{"formula": "gas-phase dissociative ionization e⁻ + SiCl2(NEtMe) → SiCl(NEtMe)⁺ + Cl + 2 e⁻", "xc": "B2GP-PLYP-D3(BJ)//ωB97X-D3(BJ)", "remark": "not checked against measurements", "thermochemical reaction threshold ΔE(0 K) [eV]": 11.00}
{"formula": "tetragonal P42/nmc phase of Hf0.5Zr0.5O2 with Al (6.25% of cation sites) and Y (6.25% of cation sites), charge-balanced by vacancies on 3.12% of the O sublattice", "case": "stress-free, one quasi-random Hf14Zr14Al2Y2O62 cell", "xc": "r²SCAN+rVV10", "remark": "the tetragonal cell is distorted, and is tetragonal only on average", "Born effective charge Z* of Al (average) [e]": 3.14, "Born effective charge Z* of Hf (average) [e]": 5.16, "Born effective charge Z* of Zr (average) [e]": 5.30, "Born effective charge Z* of Y (average) [e]": 3.97, "Born effective charge Z* of O (average) [e]": -2.59}
{"formula": "conversion of adsorbed MoF6 and adsorbed SiI3 into adsorbed MoF5 and adsorbed SiFI3 on Si-terminated Mo3Si(110)", "xc": "harmonic transition-state theory on rev-vdW-DF2", "remark": "this method missed its lab check on barriers; further bonds break past the saddle", "log10(k_f/s⁻¹) at 200 °C, per site at unit coverages": -2.8, "log10(k_f/s⁻¹) at 300 °C, per site at unit coverages": -0.3, "log10(k_f/s⁻¹) at 400 °C, per site at unit coverages": 1.5, "log₁₀(k_−1/s⁻¹), reverse step, per site with θ = 1 for each reacting adsorbate, T = 300 °C": -9.6}
{"formula": "SiHI on Si-terminated NbSi2(10-12)", "xc": "r²SCAN+rVV10//rev-vdW-DF2", "remark": "the same calculation in rev-vdW-DF2 missed its lab check", "ΔE_f (vs. SiH4(g), HI(g), H2(g)) [eV]": -1.78}
{"formula": "Ge substituting for Ga in free-standing monolayer GaTe", "xc": "HSE06", "preferred charge state when the Fermi level lies at the middle of the band gap [e]": 1, "highest accessible stable charge state q [e]": 1, "lowest accessible stable charge state q [e]": -1}
{"formula": "clean Si(001)-2×1, with one Ga atom in the nearest like top site that isn't bonded to the site", "case": "reaction SiH2Cl2(g) → SiHCl2* + H* (dissociative adsorption) at the two atoms of one dimer (bare Si and bare Si), 2.36 nm² cell", "xc": "r²SCAN+rVV10", "remark": "this method missed its lab check on barriers", "activation energy from the adsorbed state [eV]": 0.36, "E_TS − E(separated reactants) [eV]": -0.22, "activation energy of the reverse reaction [eV]": 2.18, "overall energy barrier (largest rise from any state to a later one) [eV]": 0.36}
{"formula": "O_i defect in amorphous In-Ga oxide, cation ratio In:Ga = 3:1", "case": "at a site where it rests at charge 0 as a peroxide ion, with O bonded to Ga at 1.96 Å, In at 2.20 Å, and O bonded to Ga at 1.88 Å, In at 2.56 Å", "xc": "HSE06 (relaxed in HSE06)", "remark": "a learned potential made the glass; not checked against measurements, and a related check on crystals missed; one site in one model", "defect correlation energy U_eff [eV]": -0.81}
{"formula": "H-terminated Si(001)-(2×1) under −3.0% biaxial strain", "case": "reaction H* + H* → H2(g) (recombinative desorption) at the two atoms of one dimer (Si-H and Si-H), 2.22 nm² cell", "xc": "RPBE//r²SCAN+rVV10", "remark": "not checked against measurements", "reaction energy ΔE_r to the isolated products [eV]": 1.79, "E_rxn, adsorbed final state, no desorption [eV]": 1.81, "desorption energy of the gas-phase product [eV]": -0.02}